| compound | system | theory | remark | shortest edge of the pseudocubic cell [Å] | middle edge of the pseudocubic cell [Å] | longest edge of the pseudocubic cell [Å] |
|---|---|---|---|---|---|---|
| t-phase (P42/nmc) ZrO₂ with Sc dopants on 6.25% of cation sites and both compensating (1.56%) and uncompensated (3.12%) vacancies on the O sublattice | unstressed, disorder represented by a single Zr₃₀Sc₂O₆₁ quasirandom cell | DFT-LDA | not checked against measurements | 5.022 | 5.024 | 5.087 |